Computed values

DFT-PBEsol predicts that S diffusion in the Σ9 symmetric tilt grain boundary of fcc Ir with (114) boundary plane and [1-10] tilt axis (remark: the same calculation in r2SCAN missed its lab check) has a migration barrier of the pair of substitutional S and a vacancy on Ir sites (along [1-10]) of 1.31 eV, a migration barrier of the pair of substitutional S and a vacancy on Ir sites (along [22-1]) of 2.79 eV, a migration barrier of the S interstitial or interstitialcy (along [1-10]) of 0.86 eV and a migration barrier of the S interstitial or interstitialcy (along [22-1]) of 3.58 eV.